r2SCAN+U predicts that monoclinic Sr2FeF7 (P21/c) has a mean phonon frequency (Sr) of 143 cm-1, a mean phonon frequency (Fe) of 264 cm-1 and a mean phonon frequency (F) of 281 cm-1.